NiAgAl2 [#160]; LDA; density of electronic states g(E) within roughly 0.2 eV on either side of the Fermi level 0.432 states/eV per atom; average band velocity magnitude at E_F 5.455 10⁵ m/s
In4C2SSe [#82]; r2SCAN; stiffness matrix element C13 67.64 GPa; stiffness matrix element C33 111.0 GPa; stiffness matrix element C44 54.54 GPa; Voigt-Reuss-Hill Poisson ratio ν_VRH 0.300; speed of sound (longitudinal, polycrystalline) 4.834 km s⁻¹; transverse sound velocity v_t of the polycrystalline aggregate 2.584 km s⁻¹